First-principles data

Compound  Case  Theory  Closest Zn-Mo approach [Å]  Bader-analysis charge state of the zinc solute (negative = electrons gained) [e]  Solute-induced expansion normal to the boundary (relative to the clean boundary) [Å]
Zn at the Σ11 (332)[1-10] symmetric tilt grain boundary in bcc Mo  substituting for Mo, 1.07 solute atoms per nm²  r²SCAN  2.54  -0.39  -0.03